Calculated properties

aqueous [V(C2H5NO2)(OH)(H2O)4]²⁺, octahedral, triplet, ligand bound by 1 carboxyl O, protonated at amine N; ligand, in any protonation state: glycinate / ωB97M-V/SMD//B3LYP-D4 with no outer waters / Wiberg bond order from V to the ligand's carboxyl O: 0.44 / Wiberg bond order from V to hydroxide: 0.90 / lowest Wiberg bond order from V to water: 0.26 / highest Wiberg bond order from V to water: 0.32